{"compound": "substrate-free film of 4 cation layers cut parallel to (110) from crystalline TiO2 of the α-PbO2 structure type (Pbcn)", "system": "4.5 x 5.5 x 4.9 Å reference cell for hkl, uncovered surfaces", "method": "one-shot HSE06 on r2SCAN+rVV10 orbitals and geometries", "remark": "not checked against measurements; these methods wrongly put other TiO2 phases below rutile", "ΔE vs. bulk rutile (P42/mnm) [meV per cation]": 263.1, "bulk energy difference ΔE (parent crystal minus P42/mnm rutile) [meV per cation]": -8.7}